Calculated properties

We ran r²SCAN on Sc3Te2Se in P-3m1 (uniaxial strain ∥ [0001]: -1.5%) and found that its lattice constant a is 4.076 Å, its lattice constant c is 9.863 Å, its density is 5.489 g/cm³, its mean distance to the nearest neighbour is 2.819 Å, its shortest distance from Se to its first shell of neighbours is 2.713 Å and its longest distance from Se to its first shell of neighbours is 2.713 Å.